Simulation summary

We ran HSE06 on substitutional W on an Zn site with added H near the amorphous Al₂O₃/amorphous InGaZn₄O₇ interface (6.9 Å into the amorphous InGaZn4O7 from interface 1) (remark: one site in one model; not checked against measurements) and found that its binding energy (positive if bound) relative to interstitial H 6.9 Å into the amorphous InGaZn₄O₇, Fermi level at the VBM of amorphous InGaZn₄O₇ is -1.00 eV, its hydrogen binding energy with respect to interstitial H 6.9 Å into amorphous InGaZn₄O₇ (positive = bound), Fermi level in the middle of the amorphous InGaZn₄O₇ band gap is -1.00 eV and its Eb(H) referenced to H interstitial 6.9 Å inside a-InGaZn₄O₇, bound > 0, EF = EC of a-InGaZn₄O₇ is -0.99 eV.